Simulation summary

- AcLi2NaP2 (P-3m1): SCAN ΔEf -1.06 eV atom⁻¹
- BaScGeF (P4/nmm): DFT (PBEsol) ΔEf -1.87 eV atom⁻¹
- Zn3Pb3SeTe5 (P2/m): DFT (LDA) (remark: doubtful: it includes the strain energy of another functional's geometry) ΔEf -0.19 eV atom⁻¹
- PbCo4Sc5 (P4/mmm): vdW-DF-cx (remark: doubtful: it includes the strain energy of another functional's geometry) ΔEf -0.38 eV atom⁻¹
- Sn5GeN8 (R-3m): DFT (PBEsol) ΔEf 0.05 eV atom⁻¹
- Al4FeMn3 (P4/mmm): MACE-MPA-0 (machine-learned potential) ΔEf -0.31 eV atom⁻¹
- Sb3Al2P3As2 (R3m): PET-OMAD-S (machine-learned potential) ΔEf 0.02 eV atom⁻¹
- CdSiO3 (cadmium metasilicate) (Pnma): DFT (PBEsol) ΔEf -2.00 eV atom⁻¹ [measured: CdSiO3 (phase not stated): formation enthalpy -284.5 kcal/mol (298 K)]
- V2Nb2C3 (C2/m): DFT (r2SCAN) ΔEf -0.64 eV atom⁻¹
- Hf6C2B (P-31m), P-31m site ordering, fraction of unlike pairs = 33%: MS0 (remark: doubtful: it includes the strain energy of another functional's geometry) ΔEf -0.49 eV atom⁻¹
- Zr2TiS2Se4 (P3m1): r2SCAN+D3(BJ) ΔEf -1.57 eV atom⁻¹
- Sn2MoS4Se2 (C2/m): rev-vdW-DF2 ΔEf -0.44 eV atom⁻¹